Simulation summary

* Ni2FeGe (space group P4/mmm): DFT-r2SCAN plasma energy 1.76 eV, root-mean-square Fermi velocity 2.07 ×10⁵ m/s, interconnect figure of merit ρλ 36.6 ×10⁻¹⁶ Ω m², ħω_p,min 1.33 eV, maximum plasma frequency 1.94 eV, electrical resistivity times electron mean free path (ρ·λ) for transport along the best axis 31.6 ×10⁻¹⁶ Ω m²
* Pd3Bi (space group P63/mmc): DFT-r2SCAN plasma energy 4.43 eV, root-mean-square Fermi velocity 4.30 ×10⁵ m/s, interconnect figure of merit ρλ 13.0 ×10⁻¹⁶ Ω m², ħω_p,min 3.74 eV, maximum plasma frequency 5.55 eV, electrical resistivity times electron mean free path (ρ·λ) for transport along the best axis 8.80 ×10⁻¹⁶ Ω m²
* NbVCoPt (space group No. 47): DFT-r2SCAN plasma energy 4.38 eV, root-mean-square Fermi velocity 4.09 ×10⁵ m/s, interconnect figure of merit ρλ 11.6 ×10⁻¹⁶ Ω m², ħω_p,min 4.17 eV, maximum plasma frequency 4.49 eV, electrical resistivity times electron mean free path (ρ·λ) for transport along the best axis 10.2 ×10⁻¹⁶ Ω m²
* La2NiPaS5 (space group No. 36): DFT-r2SCAN plasma energy 0.53 eV, root-mean-square Fermi velocity 1.58 ×10⁵ m/s, interconnect figure of merit ρλ 338 ×10⁻¹⁶ Ω m², ħω_p,min 0.34 eV, maximum plasma frequency 0.75 eV, electrical resistivity times electron mean free path (ρ·λ) for transport along the best axis 198 ×10⁻¹⁶ Ω m²
* Ag4Mg2F9 (space group C2/c): DFT-r2SCAN plasma energy 0.49 eV, root-mean-square Fermi velocity 0.53 ×10⁵ m/s, interconnect figure of merit ρλ 121 ×10⁻¹⁶ Ω m², ħω_p,min 0.19 eV, maximum plasma frequency 0.59 eV, electrical resistivity times electron mean free path (ρ·λ) for transport along the best axis 82.8 ×10⁻¹⁶ Ω m²
* SrZn4Sn3 (space group No. 123): DFT-r2SCAN plasma energy 4.25 eV, root-mean-square Fermi velocity 7.35 ×10⁵ m/s, interconnect figure of merit ρλ 21.5 ×10⁻¹⁶ Ω m², ħω_p,min 3.32 eV, maximum plasma frequency 4.65 eV, electrical resistivity times electron mean free path (ρ·λ) for transport along the best axis 18.8 ×10⁻¹⁶ Ω m²
* ThCr2Si2-type CeNi2As2: DFT-r2SCAN plasma energy 2.82 eV, root-mean-square Fermi velocity 3.71 ×10⁵ m/s, interconnect figure of merit ρλ 23.7 ×10⁻¹⁶ Ω m², ħω_p,min 2.66 eV, maximum plasma frequency 3.12 eV, electrical resistivity times electron mean free path (ρ·λ) for transport along the best axis 19.6 ×10⁻¹⁶ Ω m²
* IrP4 (space group P21/c): DFT-r2SCAN plasma energy 3.62 eV, root-mean-square Fermi velocity 7.45 ×10⁵ m/s, interconnect figure of merit ρλ 29.9 ×10⁻¹⁶ Ω m², ħω_p,min 1.40 eV, maximum plasma frequency 4.37 eV, electrical resistivity times electron mean free path (ρ·λ) for transport along the best axis 21.3 ×10⁻¹⁶ Ω m²
* V2WMn (space group No. 123): DFT-r2SCAN plasma energy 4.37 eV, root-mean-square Fermi velocity 4.92 ×10⁵ m/s, interconnect figure of merit ρλ 13.2 ×10⁻¹⁶ Ω m², ħω_p,min 2.77 eV, maximum plasma frequency 4.99 eV, electrical resistivity times electron mean free path (ρ·λ) for transport along the best axis 10.2 ×10⁻¹⁶ Ω m²
* Ba2AuZn3Ge4 (space group No. 115): DFT-r2SCAN plasma energy 3.79 eV, root-mean-square Fermi velocity 6.77 ×10⁵ m/s, interconnect figure of merit ρλ 24.6 ×10⁻¹⁶ Ω m², ħω_p,min 3.07 eV, maximum plasma frequency 4.11 eV, electrical resistivity times electron mean free path (ρ·λ) for transport along the best axis 20.9 ×10⁻¹⁶ Ω m²
* Mg5Ag4In (space group No. 123): DFT-r2SCAN plasma energy 7.13 eV, root-mean-square Fermi velocity 11.3 ×10⁵ m/s, interconnect figure of merit ρλ 11.8 ×10⁻¹⁶ Ω m², ħω_p,min 6.52 eV, maximum plasma frequency 7.42 eV, electrical resistivity times electron mean free path (ρ·λ) for transport along the best axis 10.9 ×10⁻¹⁶ Ω m²
* Sc6AgC3 (space group No. 11): DFT-r2SCAN plasma energy 1.60 eV, root-mean-square Fermi velocity 1.57 ×10⁵ m/s, interconnect figure of merit ρλ 35.1 ×10⁻¹⁶ Ω m², ħω_p,min 0.87 eV, maximum plasma frequency 2.24 eV, electrical resistivity times electron mean free path (ρ·λ) for transport along the best axis 21.7 ×10⁻¹⁶ Ω m²
* Fe3Co (space group No. 67): DFT-r2SCAN plasma energy 6.42 eV, root-mean-square Fermi velocity 5.51 ×10⁵ m/s, interconnect figure of merit ρλ 9.44 ×10⁻¹⁶ Ω m², ħω_p,min 6.32 eV, maximum plasma frequency 6.52 eV, electrical resistivity times electron mean free path (ρ·λ) for transport along the best axis 8.02 ×10⁻¹⁶ Ω m²
* ScZrSeS (space group No. 160): DFT-r2SCAN plasma energy 3.84 eV, root-mean-square Fermi velocity 3.70 ×10⁵ m/s, interconnect figure of merit ρλ 12.8 ×10⁻¹⁶ Ω m², ħω_p,min 3.49 eV, maximum plasma frequency 4.46 eV, electrical resistivity times electron mean free path (ρ·λ) for transport along the best axis 9.60 ×10⁻¹⁶ Ω m²
* LaPd2Si (space group No. 62): DFT-r2SCAN plasma energy 2.29 eV, root-mean-square Fermi velocity 3.12 ×10⁵ m/s, interconnect figure of merit ρλ 31.6 ×10⁻¹⁶ Ω m², ħω_p,min 1.61 eV, maximum plasma frequency 2.58 eV, electrical resistivity times electron mean free path (ρ·λ) for transport along the best axis 25.3 ×10⁻¹⁶ Ω m²
* Hf2Sn (space group Cmmm): DFT-r2SCAN plasma energy 3.34 eV, root-mean-square Fermi velocity 4.05 ×10⁵ m/s, interconnect figure of merit ρλ 19.1 ×10⁻¹⁶ Ω m², ħω_p,min 3.16 eV, maximum plasma frequency 3.55 eV, electrical resistivity times electron mean free path (ρ·λ) for transport along the best axis 16.9 ×10⁻¹⁶ Ω m²
* InNbSeS (space group No. 156): DFT-r2SCAN plasma energy 3.18 eV, root-mean-square Fermi velocity 4.62 ×10⁵ m/s, interconnect figure of merit ρλ 25.4 ×10⁻¹⁶ Ω m², ħω_p,min 2.59 eV, maximum plasma frequency 3.44 eV, electrical resistivity times electron mean free path (ρ·λ) for transport along the best axis 22.0 ×10⁻¹⁶ Ω m²
* MgIn(BO3)2 (space group No. 148): DFT-r2SCAN plasma energy 1.66 eV, root-mean-square Fermi velocity 1.82 ×10⁵ m/s, interconnect figure of merit ρλ 35.3 ×10⁻¹⁶ Ω m², ħω_p,min 0.62 eV, maximum plasma frequency 1.98 eV, electrical resistivity times electron mean free path (ρ·λ) for transport along the best axis 25.4 ×10⁻¹⁶ Ω m²
* LaTiSb2 (space group P4/nmm): r2SCAN+rVV10 plasma energy 3.25 eV, root-mean-square Fermi velocity 6.72 ×10⁵ m/s, interconnect figure of merit ρλ 35.7 ×10⁻¹⁶ Ω m², ħω_p,min 0.99 eV, maximum plasma frequency 3.92 eV, electrical resistivity times electron mean free path (ρ·λ) for transport along the best axis 24.8 ×10⁻¹⁶ Ω m²
* La2CoSi3 (space group No. 191): DFT-r2SCAN plasma energy 1.98 eV, root-mean-square Fermi velocity 2.49 ×10⁵ m/s, interconnect figure of merit ρλ 34.4 ×10⁻¹⁶ Ω m², ħω_p,min 1.92 eV, maximum plasma frequency 2.11 eV, electrical resistivity times electron mean free path (ρ·λ) for transport along the best axis 28.9 ×10⁻¹⁶ Ω m²
* Ti2NbIn (space group No. 63): DFT-r2SCAN plasma energy 2.76 eV, root-mean-square Fermi velocity 2.33 ×10⁵ m/s, interconnect figure of merit ρλ 16.7 ×10⁻¹⁶ Ω m², ħω_p,min 2.56 eV, maximum plasma frequency 2.96 eV, electrical resistivity times electron mean free path (ρ·λ) for transport along the best axis 14.2 ×10⁻¹⁶ Ω m²
* Ca2AgGa3 (space group No. 69): DFT-r2SCAN plasma energy 4.49 eV, root-mean-square Fermi velocity 6.47 ×10⁵ m/s, interconnect figure of merit ρλ 17.0 ×10⁻¹⁶ Ω m², ħω_p,min 3.95 eV, maximum plasma frequency 5.38 eV, electrical resistivity times electron mean free path (ρ·λ) for transport along the best axis 11.5 ×10⁻¹⁶ Ω m²
* Ti5Co4Ga (space group No. 123): DFT-r2SCAN plasma energy 2.74 eV, root-mean-square Fermi velocity 2.92 ×10⁵ m/s, interconnect figure of merit ρλ 21.0 ×10⁻¹⁶ Ω m², ħω_p,min 1.89 eV, maximum plasma frequency 3.08 eV, electrical resistivity times electron mean free path (ρ·λ) for transport along the best axis 17.1 ×10⁻¹⁶ Ω m²
* NiRhIn2 (space group P4/mmm): DFT-r2SCAN plasma energy 5.23 eV, root-mean-square Fermi velocity 5.77 ×10⁵ m/s, interconnect figure of merit ρλ 11.2 ×10⁻¹⁶ Ω m², ħω_p,min 5.07 eV, maximum plasma frequency 5.54 eV, electrical resistivity times electron mean free path (ρ·λ) for transport along the best axis 9.20 ×10⁻¹⁶ Ω m²